Q: What does SevenNet-l3i5 (machine-learned potential) give for Li2BaSiO4 (space group I-42m, #121)?
A: The K0 is 78 GPa.

Task: estimate the hybrid DFT (HSE06) result for NbRh2 (space group Fd-3m).
Answer: K0 266 GPa

Q: What does PET-MAD-S 1.6 (machine-learned potential) give for CdBeSSe (space group P3m1, #156)?
A: The K0 is 64 GPa.

Task: estimate the PET-OMAD-S (machine-learned potential) result for BaSr2Sb2 (space group P-3m1, #164).
Answer: K0 28 GPa

Task: estimate the DFT-PBEsol result for Ni2In2Sb (space group P-3m1, #164).
Answer: K0 104 GPa

Q: What does DFT-PBEsol give for CaInAlSe4 (space group I-4, #82)?
A: The K0 is 22 GPa.

Q: What does rVV10 give for Pt2S3Te (space group P3m1)?
A: The K0 is 52 GPa.

Q: What does PET-OMat-S (machine-learned potential) give for TiPSe (space group Immm, #71)?
A: The K0 is 101 GPa.

Task: estimate the PET-OMat-S (machine-learned potential) result for Cu4SnPbSe6 (space group Cm, #8).
Answer: K0 53 GPa

Task: estimate the hybrid DFT (HSE06) result for Sr2PtPd3 (space group R-3m, #166).
Answer: K0 93 GPa

Q: What does DFT-PBEsol give for Ra2SrCaBr8 (space group C2/m, #12)?
A: The K0 is 29 GPa.

Q: What does PET-MAD-S 1.6 (machine-learned potential) give for Ga2AlAs3 (space group P-3m1, #164)?
A: The K0 is 84 GPa.

Task: estimate the HSE06+D3(BJ) result for Y3C2 (space group R-3m).
Answer: K0 64 GPa

Q: What does PET-OMat-S (machine-learned potential) give for Ta2Ru2RhCo3 (space group C2/m)?
A: The K0 is 233 GPa.

Q: What does DFT-PBEsol give for NbRuNiAl (space group F-43m)?
A: The K0 is 217 GPa.

Q: What does HSE06+D3(BJ) give for ordered Al2Se0.5S2.5 (space group Cm, #8)?
A: The K0 is 51 GPa.